Calculated properties

PBEsol gives Zn3SSeTe (Cm) (+2.25% shear strain between [001] and [010]) (remark: without LO-TO splitting) an ω_max(Γ) of 303 cm-1.
HSE06 gives BeKP (P6_3/mmc) a calculated VBM–CBM gap of 1.9 eV.
HSE06 gives Se6TiVZr (R3) a total magnetic moment per atom of 0.1 μ_B/atom.
LDA predicts that CaCu2Sn2 (C2/m) has a density of states within about 0.2 eV of the Fermi energy of 0.363 states/eV per atom, a GH of 31.65 GPa, a Hill-averaged Young's modulus of 83.18 GPa, a ν_VRH of 0.314, a polycrystalline longitudinal sound velocity of 4.176 km/s and a transverse elastic wave velocity in the polycrystal of 2.174 km/s.
SOGGA gives Ti2Al (P-62m) a formation energy from the elements of -0.3 eV per atom.
r2SCAN gives AuAg2Zn (I-4m2) (on the lattice of AuCu2Zn) a ρ(300 K) of 3 μΩ·cm.
PBEsol predicts that MgNiCuSn (F-43m) has a formation energy from the elements of -0.2 eV per atom.
r2SCAN predicts that Ir4Ga3Si (P4/mmm) has a density of states within about 0.2 eV of the Fermi energy of 0.258 states/eV per atom.
r2SCAN gives BeCd3Te4 (I-42m) a calculated density of 5.628 g/cm3, a mean nearest-neighbour distance of 2.610 Å, a cell parameter a of 6.337 Å, a c of 12.59 Å and a ⟨dNN⟩ (Be site, 4-fold coordination) of 2.475 Å.
r²SCAN+D3(BJ) predicts that ordered CaHf0.5Zr0.5O3 (C2/m) has a hole effective mass (harmonic mean over directions) of 0.959 m₀ and a CaZrO3–CaHfO3 mixing energy (Cmcm endmembers as reference) of 0.345 meV per atom.
PBEsol predicts that AgRe3 (Cmmm) has a lowest Γ-point phonon frequency excluding acoustic modes (imaginary reported as negative) of -91.73 cm-1.
PBEsol predicts that HfRhZr2 (P4/mmm) has a formation energy from the elements of -0.4 eV per atom.
AM05 predicts that MgLa4Zn (P4/mmm) has a volume of 30 Å³/atom.
r²SCAN+SOC gives ordered K0.4Na0.6H (C2/m) a calculated minimum direct energy gap of 3.915 eV.
r2SCAN gives As2PbZn (I-42d) (at a pressure of 2 GPa) a volume of 26 Å³/atom.
LDA+SOC predicts that InZr2 (I4/mmm) has a density of states within about 0.2 eV of the Fermi energy of 1.031 states/eV per atom and an average vF of 3.319 10⁵ m/s.
PET-OMAD-S (machine-learned potential) predicts that AgCu3Sc4 (Im-3m) has a volume of 17 Å³/atom.
r2SCAN gives SSc2 (P4/nmm) (-0.75% (100) biaxial strain) (remark: without LO-TO splitting) an ω_max(Γ) of 353 cm-1.
HSE06 predicts that chalcopyrite CdGeP2 (I-42d) (-3% (110) biaxial strain) (remark: without LO-TO splitting) has an ω_max(Γ) of 415 cm-1.
mBJ predicts that ordered Mg0.5Zn0.5Te (P-4m2) (3/3 SL) has a calculated VBM–CBM gap of 2.7 eV.
MVS predicts that CaKSb (P4/nmm) has an electron effective mass m* of 0.72 m₀.
PBEsol predicts that Ba2O6SbZn (Fm-3m) (remark: without LO-TO splitting) has an ω_max(Γ) of 647 cm-1.
r²SCAN+D3(BJ)-ATM gives Li2O4Rb2Th (C2/m) (+0.75% (010) biaxial strain) a volume of 16 Å³/atom.
LDA predicts that RbScSe2 (R-3m) has a formation energy from the elements of -1.7 eV per atom.